First-principles data

Calculations on Rb2CaPd3F12 (C2/m) with DFT-r2SCAN yield a Pd–F nearest-neighbor distance of 1.94 angstrom, a Ca–F nearest-neighbor distance of 2.17 angstrom and a Rb–F nearest-neighbor distance of 2.76 angstrom.

With DFT-r2SCAN, we obtain for NaYb(BH4)4 (C2/c) a B–H nearest-neighbor distance of 1.20 angstrom, an Yb–H nearest-neighbor distance of 2.22 angstrom and a Na–H nearest-neighbor distance of 2.30 angstrom.

Calculations on Ba5Ga5Pb (P-6m2, hexagonal) with DFT-r2SCAN yield a distance between nearest gallium atoms of 2.67 angstrom, a Ba–Ga nearest-neighbor distance of 3.47 angstrom and a Ba–Pb nearest-neighbor distance of 3.47 angstrom.

With DFT-r2SCAN, we obtain for LaMgPd2Ge2 (P-3m1, trigonal) a Pd–Ge nearest-neighbor distance of 2.55 angstrom, a Mg–Pd nearest-neighbor distance of 2.76 angstrom and a La–Ge nearest-neighbor distance of 3.20 angstrom.

Calculations on Ba3Ga2As4 (C2/c, monoclinic) with r2SCAN+rVV10 yield a Ga–As nearest-neighbor distance of 2.50 angstrom and a Ba–As nearest-neighbor distance of 3.23 angstrom.

Calculations on La5InS8 (I-4, tetragonal) with DFT-r2SCAN yield a La–S nearest-neighbor distance of 2.89 angstrom and an In–S nearest-neighbor distance of 3.08 angstrom.

With DFT-r2SCAN, we obtain for MgWRu2 (P4/mmm, tetragonal) a W–Ru nearest-neighbor distance of 2.63 angstrom and a Mg–Ru nearest-neighbor distance of 2.74 angstrom.

With DFT-r2SCAN, we obtain for Gd2S3-type Sc2O3 (Pnma, orthorhombic) a Sc–O nearest-neighbor distance of 2.05 angstrom.

With DFT-r2SCAN, we obtain for CsAcF4 (P4/mmm, tetragonal) an Ac–F nearest-neighbor distance of 2.53 angstrom and a Cs–F nearest-neighbor distance of 3.01 angstrom.

With DFT-r2SCAN, we obtain for Ca3YPd4 (P4/mmm, tetragonal) an Y–Pd nearest-neighbor distance of 2.96 angstrom and a Ca–Pd nearest-neighbor distance of 3.03 angstrom.

Calculations on Li3MoBr8 (P2, monoclinic) with r2SCAN+U+rVV10 yield a Mo–Br nearest-neighbor distance of 2.49 angstrom and a Li–Br nearest-neighbor distance of 2.52 angstrom.

Calculations on Cs2SrH2Cl2 (I4/mmm) with r2SCAN+rVV10 yield a Sr–H nearest-neighbor distance of 2.45 angstrom, a Sr–Cl nearest-neighbor distance of 2.88 angstrom and a Cs–Cl nearest-neighbor distance of 3.44 angstrom.